DFT results

Within RPBE ΔSCF on r²SCAN+rVV10 geometries, a surface Ru atom (bonded to 9 Ru, and to F of the adsorbate; 1.2 Å below the adsorbate-free surface's top heavy atom) beside intact adsorbed SiMe3F on (0001) face of ruthenium with 25% of its hcp hollows filled by oxygen in a 2×2 superstructure (adsorption density 0.99 nm⁻²) (remark: its lab check passed, but had no case like this) is found to have an E_B(Ru 3d5/2) (E_F = 0, calibrated to one experimental line) of 279.65 eV and a Ru 3d5/2 chemical shift referenced to the substrate's own Ru 3d5/2 line of -0.35 eV.